## SnO2 (P-3m1, No. 164), freestanding sheet, 2 ML
rev-vdW-DF2 results
VBM depth below vacuum: 8.5 eV
measured: SnO2 (P42/mnm): ionisation energy = 7.9 eV

## (11-20) NaBC surface (P6_3/mmc, No. 194), film 8.4 angstroms in thickness
r²SCAN+D3(BJ)-ATM results
electron affinity (EA): 1.7 eV

## ordered Mg0.5Cd0.5S, thin film exposing the (010) face, approx. thickness 13 Å, Sn instead of the outermost Mg
HISS results
calculated minimum direct energy gap: 2.515 eV

## SnPbCd8Se2Te8 (Cmmm)
PET-MAD-S 1.6 (machine-learned potential) results
compression modulus: 49 GPa

## Cd7Se6Te (R3m, No. 160), substitutional Cu on the Cd site (Cu_Cd) (site 5 of 7), on 1 of 21 sublattice sites
r2SCAN results
a: 4.349 Å
cell parameter along the c axis: 74.91 Å
doped-site bond distance d_avg, averaged over the 4 nearest neighbours: 2.449 Å
lattice volume change on a per-atom basis: -1.637 %

## AcOH (F-43m), (110) surface, 8.3 Å film
r2SCAN results
VBM depth below vacuum: 4.3 eV

## (100) Cs2SbOF5 surface (I4mm, No. 107), film 12.6 angstroms in thickness
HSE06 results
VBM depth below vacuum: 7.1 eV

## Y6P2As3Sb (C2/m, No. 12)
r2SCAN results
compression modulus: 80 GPa

## RuNi6Zn (P4/mmm, No. 123)
OFR2 results
D(E) averaged from about 0.4 eV below to about 0.4 eV above EF: 1.391 states/eV per atom

## Co5Pt4 (I4/mmm, No. 139)
MACE-MPA-0 (machine-learned potential) results
wavenumber of the lowest-lying optical phonon at the Brillouin zone centre (negative if imaginary): 82.04 cm^-1

## (100) SrRuRhSi2 surface (I-4m2, No. 119), film 4.2 angstroms in thickness
LDA results
workfunction: 3.6 eV

## 6R-TaSe2, substitutional Y on the Ta site (Y_Ta) (site 1 of 2), on 1 of 8 sublattice sites
MACE-MPA-0 (machine-learned potential) results
remark: doubtful: it includes the strain energy of another functional's geometry
energy of substitution: -1.2 eV

## (010) Rb2CdZn2S4 surface (C2/m, No. 12), film 3.9 angstroms in thickness
r²SCAN+D4 results
electron affinity (EA): 1.7 eV

## K4Ba4Hg4BiSb3 (P-43m, No. 215)
SevenNet-l3i5 (machine-learned potential) results
mean atomic volume: 38 Å3/atom

## (100) ZrNbNO3 surface (P2_1, No. 4), film 10.0 angstroms in thickness
HISS results
electron affinity (EA): 3.9 eV

## (010) Ti4Mo surface (P2_1/m, No. 11), film 4.4 angstroms in thickness
PBEsol results
surface formation energy: 2.0 J m⁻²

## (100) Ag2GeO3 surface (Cmc2_1, No. 36), film 4.8 angstroms in thickness
PBEsol results
electron affinity (EA): 4.4 eV

## Ti6Pb2O (P-3m1, No. 164), substitutional Mn on the Pb site (Mn_Pb), on 1 of 6 sublattice sites
BLYP results
D(E) averaged from about 0.4 eV below to about 0.4 eV above EF: 1.103 states/eV per atom
spin polarisation in the vicinity of the Fermi level: 4.69 %
net μ_spin per cell: 2.898 μ_B
maximum spin magnetic moment on a single atom: 2.793 μ_B

## Y3PdAg2 (P4/mmm)
HSE06 results
calculated Eg: 0.0 eV

## (001) Ba2Ag2S2Se surface (C2/m, No. 12), film 11.9 angstroms in thickness
r²SCAN+SOC results
remark: doubtful: it includes the strain energy of another functional's geometry
surface formation energy: 0.3 J m⁻²

## BaMg6Au4 (P-6m2)
PET-OMAD-S (machine-learned potential) results
compression modulus: 60 GPa

## Nb6MoRu (I4/mmm, No. 139)
SevenNet-0 (machine-learned potential) results
formation energy per atom: -0.2 eV atom⁻¹

## (100) ZrTiN surface (Pmmn, No. 59), film 9.5 angstroms in thickness
HSE06 results
remark: doubtful: it includes the strain energy of another functional's geometry
surface formation energy: 2.5 J m⁻²

## zinc-blende HgSe (F-43m, No. 216), substitutional Bi on the Hg site (Bi_Hg), on 1 of 16 sublattice sites
r2SCAN results
energy of substitution: 0.7 eV

## (100) Mo2CoNi surface (I4/mmm, No. 139), film 5.5 angstroms in thickness
r2SCAN results
net spin moment: 0.2 μB per atom

## ZrRhPdAu (Pmmm, No. 47), substitutional Co on the Pd site (Co_Pd), on 1 of 8 sublattice sites
PET-OMat-S (machine-learned potential) results
energy of substitution: 0.9 eV

## TiNb2Mo6 (P-31m, No. 162)
SevenNet-0 (machine-learned potential) results
G_VRH: 39.56 GPa
aggregate Young's modulus Y (VRH): 112.2 GPa
elastic stiffness constant C11: 288.4 GPa
elastic stiffness constant C12: 213.4 GPa
elastic stiffness constant C13: 189.5 GPa
elastic stiffness constant C33: 298.2 GPa

## Fe3Ga2SiGe3 (Cmcm, No. 63)
optPBE-vdW results
remark: doubtful: it includes the strain energy of another functional's geometry
ΔE_mix vs. Cmcm Fe3Ga2Si4 and Cmcm Fe3Ga2Ge4: 10.89 meV per atom

## (110) LiCN surface (Pnma, No. 62), film 10.1 angstroms in thickness
TASK results
VBM depth below vacuum: 7.7 eV

## Pd2Si (P31m, No. 157), substitutional Fe on the Pd site (Fe_Pd) (11-fold site), on 1 of 18 sublattice sites
TM results
D(E) averaged from about 0.4 eV below to about 0.4 eV above EF: 0.260 states/eV per atom
spin polarisation in the vicinity of the Fermi level: -18.87 %
net μ_spin per cell: 2.35 μ_B
maximum spin magnetic moment on a single atom: 2.334 μ_B

## (110) Ti4TaRu5 surface (P4/mmm, No. 123), film 8.7 angstroms in thickness
HSE06 results
calculated Eg: 0.0 eV

## MoCo3Si5 (P3m1, No. 156)
MACE-MPA-0 (machine-learned potential) results
wavenumber of the lowest-lying optical phonon at the Brillouin zone centre (negative if imaginary): 88.15 cm^-1